1. C18 Rh17 Si1 V36 in #187, element: Si: a learned potential, harmonic, on a structure that the potential relaxed and DFT didn't lowest optical phonon at Γ (negative if imaginary) by a learned potential 80 cm⁻¹, highest phonon at Γ without the LO shift by a learned potential 748 cm⁻¹, lowest phonon among the waves that double the cell (negative if imaginary) by a learned potential 42 cm⁻¹, most imaginary phonon (negative, or 0 if there is none) by a learned potential 0 cm⁻¹, top of the phonon spectrum by a learned potential 756 cm⁻¹, mean phonon frequency by a learned potential 349 cm⁻¹
2. Al1 B1 Cu2 S4 in #82, (1 1 0) slab: r2SCAN meta-GGA surface energy 1.13 J/m2
3. Ca13Au7 intermetallic in #148, (3-1-21) slab: r2SCAN meta-GGA surface energy 0.55 J/m2
4. Ca2CrMoO6 (calcium chromium molybdenum oxide) in #12: r2SCAN+U net moment 0.00 μB/atom
5. Cu3 Se4 Si1 in #121: r2SCAN meta-GGA density 5.41 g/cm³, energy above competing phases -16 meV/atom, cohesive energy 3.67 eV/atom, states at Fermi level 0.69 per eV per atom
6. AgCd2InS4 (silver cadmium indium sulfide) in #31, (1 1 0) slab, slab: large: the study of adsorption in HSE06+D4 (starting from r2SCAN's structures) adsorption energy of CO by HSE06+D4 -0.37 eV
7. Li3CaAg2 intermetallic in #12: r2SCAN meta-GGA volume 20.2 Å³/atom
8. SrZn2As2 (strontium zinc arsenide) in #164: an optimally tuned hybrid (PBE-based) tuned share of exact exchange at short range 25.0 %, spread of the Wannier function that it's tuned on 3.91 Å²